First-principles data

1. orthorhombic Nb2TaC3 [Immm]: MACE-MPA-0 (machine-learned potential) compression modulus 351 GPa
2. tetragonal SnCaO2 [P4mm]: r²SCAN compression modulus 37 GPa
3. B1 InN, lattice parameters set to HfN values: DFT-LDA compression modulus 306 GPa [expt.: InN (rock-salt, Fm-3m): bulk modulus 163 GPa (high-pressure phase, zero-pressure value, energy-dispersive XRD)]
4. tetragonal Ni2YLaO6 [P4/mmm]: SevenNet-0 (machine-learned potential) compression modulus 161 GPa
5. hexagonal InAg2Au [P-6m2]: MACE-MPA-0 (machine-learned potential) compression modulus 73 GPa
6. orthorhombic CuRu3 [Pmm2]: GGA-PBEsol compression modulus 296 GPa
7. rhombohedral GeSi4 [R-3m]: GFN1-xTB (tight binding) compression modulus 82 GPa
8. cubic Ge3N4 [I-43d]: GGA-PBEsol (remark: doubtful) compression modulus 189 GPa [expt.: Ge3N4 (γ, Fd-3m): bulk modulus 296 GPa]